Calculated properties

PBEsol on HSE06 geometries gives Te on Si's site next to a vacancy of Si in diamond cubic Si (Fd-3m) (charge -1, spin 1/2, about Cs symmetry, nucleus: Si with 4 Si at 2.36 to 2.39 Å, 4.05 Å from the atom with the most spin, mean of 2 alike) (remark: the isotropic part lacks core polarization) a ²⁹Si isotropic hyperfine coupling constant of -14.8 MHz and an axial component b of the ²⁹Si hyperfine tensor (A∥ = a + 2b) of -3.34 MHz.